First-principles data

AgAl in R-3m, point defect Sn(Al) (next to 3 Ag and 9 Al), 1 in 16
functional: LDA
remark: doubtful
electronic DOS in a window of about ±0.4 eV centered on the Fermi energy: 0.285 states/eV per atom

Sc2C in P-3m1, Na substituting for Sc, 1 in 18
functional: r2SCAN+SOC
electronic DOS in a window of about ±0.4 eV centered on the Fermi energy: 0.671 states/eV per atom

WMoIr3Co3 in P-6m2, neutral Co vacancy, 24-atom cell
functional: HISS
electronic DOS in a window of about ±0.4 eV centered on the Fermi energy: 0.286 states/eV per atom
spin polarisation in the vicinity of the Fermi level: -8.06 %
highest spin magnetic moment among all atomic sites: 1.945 Bohr magnetons

Nb4MoSi3 in C2/c, Cr substituting for Mo, 1 in 4
functional: HISS
electronic DOS in a window of about ±0.4 eV centered on the Fermi energy: 0.424 states/eV per atom

hcp gold
functional: PBEsol
electronic DOS in a window of about ±0.4 eV centered on the Fermi energy: 0.315 states/eV per atom

Mg2Rh2Zn in P4/mbm, neutral point defect V(Zn), 40-atom cell
functional: LDA
electronic DOS in a window of about ±0.4 eV centered on the Fermi energy: 0.612 states/eV per atom

Ti4SnPN2 in P-6m2, point defect Zr(Ti) (site 2 of 2), 1 in 16
functional: r2SCAN+rVV10
electronic DOS in a window of about ±0.4 eV centered on the Fermi energy: 0.500 states/eV per atom

Hf4AlC2Se in P-6m2, point defect S(Se), 1 in 4
functional: HSE06
electronic DOS in a window of about ±0.4 eV centered on the Fermi energy: 0.189 states/eV per atom

Y3Cu4SiGe3 in Imm2
functional: PBEsol
electronic DOS in a window of about ±0.4 eV centered on the Fermi energy: 0.244 states/eV per atom
excess enthalpy over a mechanical mixture of Immm Y3Cu4Si4 and Immm Y3Cu4Ge4: 3.027 meV/atom

Ti4BiN2S in P-6m2, neutral point defect V(Ti) (site 2 of 2), 32-atom cell
functional: HSE06
electronic DOS in a window of about ±0.4 eV centered on the Fermi energy: 0.413 states/eV per atom

L12 Ni3In, point defect Ga(In), 1 in 8
functional: LDA
electronic DOS in a window of about ±0.4 eV centered on the Fermi energy: 1.214 states/eV per atom
spin polarisation in the vicinity of the Fermi level: -19.78 %
total magnetization of the cell: 4.606 Bohr magnetons
highest spin magnetic moment among all atomic sites: 0.219 Bohr magnetons

ordered Ta0.9375Nb0.0625 in Cmmm, point defect Mo(Ta) (site 2 of 7), 1 in 45
functional: HSE12s
electronic DOS in a window of about ±0.4 eV centered on the Fermi energy: 1.103 states/eV per atom

Sr3ZrFe2O9 in P-3m1, neutral point defect V(O) (next to 1 Fe and 1 Zr), 45-atom cell
functional: r²SCAN
electronic DOS in a window of about ±0.4 eV centered on the Fermi energy: 0.112 states/eV per atom
spin polarisation in the vicinity of the Fermi level: 4.05 %
total magnetization of the cell: 26 Bohr magnetons
highest spin magnetic moment among all atomic sites: 3.777 Bohr magnetons

TaNbSn in I4mm
functional: BLYP
electronic DOS in a window of about ±0.4 eV centered on the Fermi energy: 0.523 states/eV per atom

IrPdNi2Si2 in P4mm, point defect Bi(Si) (next to 1 Ir, 4 Ni and 4 Pd), 1 in 8
functional: vdW-DF2
electronic DOS in a window of about ±0.4 eV centered on the Fermi energy: 0.361 states/eV per atom

Mn5Si3-type Zr5Si3
functional: r²SCAN
electronic DOS in a window of about ±0.4 eV centered on the Fermi energy: 0.484 states/eV per atom

Ti2NbAl3 in P-3m1
functional: r²SCAN
electronic DOS in a window of about ±0.4 eV centered on the Fermi energy: 0.635 states/eV per atom

V5B2C in I4/mcm, point defect Ti(V) (8-fold site), 5% Ti
functional: HSE06
electronic DOS in a window of about ±0.4 eV centered on the Fermi energy: 0.341 states/eV per atom

Au4Ag7 in P-6m2, point defect Cd(Au) (11-fold site), 1 in 16
functional: optB88-vdW
electronic DOS in a window of about ±0.4 eV centered on the Fermi energy: 0.286 states/eV per atom

famatinite-type Cu3AsSe4, point defect Sc(Cu) (site 1 of 2), 1 in 12
functional: PBEsol
electronic DOS in a window of about ±0.4 eV centered on the Fermi energy: 0.407 states/eV per atom

LaCuO3 in R-3c, point defect Na(La), 1 in 8
functional: HSE03
electronic DOS in a window of about ±0.4 eV centered on the Fermi energy: 0.194 states/eV per atom

Co5Pt2Pd in I4/mmm, Ru substituting for Co (next to 6 Co, 2 Pd and 4 Pt), 1 in 20
functional: PBEsol
electronic DOS in a window of about ±0.4 eV centered on the Fermi energy: 1.203 states/eV per atom
spin polarisation in the vicinity of the Fermi level: -51.82 %
total magnetization of the cell: 38.22 Bohr magnetons
highest spin magnetic moment among all atomic sites: 1.885 Bohr magnetons

Co6BSnPb in F-43m
functional: BEEF-vdW
electronic DOS in a window of about ±0.4 eV centered on the Fermi energy: 1.237 states/eV per atom
spin polarisation in the vicinity of the Fermi level: -41.07 %
highest spin magnetic moment among all atomic sites: 0.600 Bohr magnetons

Ba4Pd3 in I-43d, neutral Ba interstitial, 28-atom cell
functional: r2SCAN+SOC
electronic DOS in a window of about ±0.4 eV centered on the Fermi energy: 0.606 states/eV per atom

K2TaSnO6 in Fm-3m, neutral point defect O(i), 30-atom cell
functional: HSEsol
remark: doubtful: the average over energy may be far from the value at the Fermi level itself, and can even change the other way
electronic DOS in a window of about ±0.4 eV centered on the Fermi energy: 0.408 states/eV per atom

Sc4ZrPd5 in P4/mmm, point defect Mg(Sc) (site 2 of 2), 25% Mg
functional: WC+SOC
electronic DOS in a window of about ±0.4 eV centered on the Fermi energy: 0.704 states/eV per atom

TaWS4 in R3m, point defect As(S) (site 4 of 4), 1 in 16
functional: HSE06+D3(BJ)
electronic DOS in a window of about ±0.4 eV centered on the Fermi energy: 0.264 states/eV per atom

CrPd6In in P4/mmm, neutral point defect Pd(In), 32-atom cell
functional: HSE06
electronic DOS in a window of about ±0.4 eV centered on the Fermi energy: 0.533 states/eV per atom
spin polarisation in the vicinity of the Fermi level: -21.08 %
total magnetization of the cell: 2.052 Bohr magnetons
highest spin magnetic moment among all atomic sites: 3.591 Bohr magnetons

orthorhombic lanthanum copper oxide, point defect Pb(La), 1 in 8
functional: HISS
electronic DOS in a window of about ±0.4 eV centered on the Fermi energy: 0.107 states/eV per atom

Ti3V2C5 in C2/m, neutral point defect v(V), 30-atom cell
functional: PBEsol
electronic DOS in a window of about ±0.4 eV centered on the Fermi energy: 0.329 states/eV per atom

Nb3Si2 in P4/mbm, Li substituting for Si, 6.25% Li
functional: PBEsol
electronic DOS in a window of about ±0.4 eV centered on the Fermi energy: 0.544 states/eV per atom

TaPt4Zn3 in P4/mmm, point defect Ga(Zn) (site 2 of 2), 16.7% Ga
functional: PBEsol
electronic DOS in a window of about ±0.4 eV centered on the Fermi energy: 0.346 states/eV per atom